Simulation summary

CdMn2O3 (space group C2/m), ferromagnetically ordered / rSCAN / density of states within about 0.4 eV of the Fermi level 0.065 states/eV per atom / spin polarisation near the Fermi level 80.67 % / largest spin moment on one atom 4.544 μB